Simulation summary

Formula, Case, Theory, Remark, Result
"fluorinated monoclinic HfO2 (001) bearing 7.6 bridge-bonded F/nm², then modified by 5.7/nm² substitutions of 2 F for an O", "recoil ejection of F from the surface, primary knock-on atom F, 2.37 Å deeper than the outermost atom, 3 F–Hf bonds to the slab, directed along the normal toward vacuum, 1.06 nm² cell, 0 K", RPBE on r2SCAN geometries, not checked against measurements, frozen-atom removal energy (to take neutral F far away with every atom frozen) 6.57 eV
"Mo(110), with half a layer of O in threefold hollows (2×1), then modified (added F: 7.2 per nm²)", "recoil ejection of F from the surface, kick along the outward normal to the F atom, which has 3 F-Mo bonds to the surface and lies 0.02 Å below the highest atom, 1.12 nm² cell at 0 K", PBEsol on r2SCAN geometries, the same calculation in r2SCAN missed its lab check on differences between elements' cohesive energies, frozen-atom removal energy (to take neutral F far away with every atom frozen) 5.16 eV
reconstructed OH-terminated amorphous SiO2 after addition of HCl at 2.8 per nm², "recoil ejection of Cl from the surface, kick along the outward normal to the Cl atom, which has no covalent bonds to the surface and lies 0.25 Å below the highest atom, 1.45 nm² cell at 0 K", PBEsol on r2SCAN geometries, "not checked against measurements; it's an ion on the surface but leaves neutral, so this includes moving an electron; a learned potential made the glass", frozen-atom removal energy (to take neutral Cl far away with every atom frozen) 5.88 eV
"Si0.5Ge0.5(100), mixed dimers with OH on Si and H on Ge, on alternate sides of the dimer row", "recoil ejection of GeH from the surface, outward-normal kick to the whole GeH group, 2 Ge-Ge and 1 Ge-Si bonds to the surface, Ge 2.09 Å below the highest atom, 1.22 nm² cell, 0 K", HSE06 on r2SCAN geometries, not checked against measurements, frozen-atom removal energy (to take neutral GeH far away with every atom frozen) 6.04 eV